First-principles data

Q: What does rev-vdW-DF2 give for an ordered monolayer of the thiol C8H18S (R-SH → RS* + ½ H2, R = octyl) on adsorbate-free W(110) surface (4.72 molecules/nm², 1 per cell) (remark: this kind of calculation missed its lab check)?
A: The height of the monolayer's topmost atom above that of the uncoated surface, excluding hydrogen atoms is 10.7 Å.